Computed values

Crystal; Symmetry; Case; Functional; Result
LaYZr2O7; No. 74; electrons in the conduction band; HSE06 + spin-orbit coupling; "thermopower at 600 K for a doping level of 1e+18 cm⁻³ -551 μV/K; thermopower at 600 K for a doping level of 1e+19 cm⁻³ -354 μV/K; thermopower at 600 K for a doping level of 1e+20 cm⁻³ -171 μV/K; thermopower at 600 K for a doping level of 1e+21 cm⁻³ -46 μV/K"
SrZnAs2O7; No. 14; -; DFT (r2SCAN); "frequency of the strongest IR mode 780 1/cm; integrated intensity of the strongest infrared absorption band 544 km/mol; total intensity of the IR-active modes 5587 km/mol; highest polar LO phonon frequency 929 1/cm"